Simulation summary

Q: What does DFT-r2SCAN give for ordered PdSe0.75S1.25 (P3m1, No. 156) (remark: doubtful: it includes the strain energy of another functional's geometry)?
A: The energy of mixing from PdSe2 and PdS2 in the P-3m1 structure is 5.357 meV/atom.